Simulation summary

| crystal | symmetry | case | method | remark | result |
|---|---|---|---|---|---|
| ordered Mg₀.₂₅Hg₀.₇₅Te | R3m | (11-20) surface, 6.9 Å thin film | HSE06 | doubtful: it includes the strain energy of another functional's geometry | surface energy 0.20 J/m^2 |
| TiMo2TaSe8 | Pmm2 | Bi substituting for Mo (site 2 of 2), 1 in 8 | rVV10 | - | density of states N(E) averaged over approximately EF ± 0.4 eV 0.558 states/eV per atom |
| pyrite-type PtN₂ | - | W atom occupying a Pt lattice site, 1 in every 8 substituted | MN15 | - | theoretical widest band gap in the vicinity of the Fermi level 0.331 eV; theoretical highest occupied to lowest unoccupied eigenvalue gap 0.000 eV; net μ_spin per cell 2 Bohr magnetons; largest single-site spin moment (m_max) 1.753 Bohr magnetons |
| Pt₃Mg | Cmmm | Ag atom occupying a Pt lattice site (next to 4 Mg and 8 Pt), 8.33% Ag doping | PBEsol | - | density of states N(E) averaged over approximately EF ± 0.4 eV 0.604 states/eV per atom |
| BiSb3SeTe5 | Cm | - | r2SCAN+D4 | - | theoretical minimum direct band gap 0.322 eV |
| ZnCu₂Sc₂ | P4/mbm | - | r2SCAN | - | formation energy -0.27 eV atom⁻¹ |
| ZnSnSe₂ | P6₃mc | free-standing 2D crystal, layer count 1 | rVV10 | - | theoretical minimum direct band gap 1.240 eV |
| TaIr2Co | Ama2 | - | r2SCAN | - | V/N 13.9 Å³/atom |